Simulation summary

* zinc-blende MgSe (F-43m), at 1.5 GPa: HSE06+BSE real part of the complex refractive index at 589 nm with excitonic effects 2.436; vs experiment: MgSe (phase not stated) at ambient pressure: refractive index = 2.42 (at 589 nm)
* AlO3Y (R3c), using the BiAlO3 cell parameters: HSE06+BSE real part of the complex refractive index at 589 nm with excitonic effects 2.064; vs experiment: unstrained AlO3Y (Pnma): refractive index = 1.95
* OSSr2 (R-3m), using the Ba2OS cell parameters: HSE06+BSE real part of the complex refractive index at 589 nm with excitonic effects 2.389
* Mg2SnO4 (P-3m1): HSE06+BSE real part of the complex refractive index at 589 nm with excitonic effects 2.020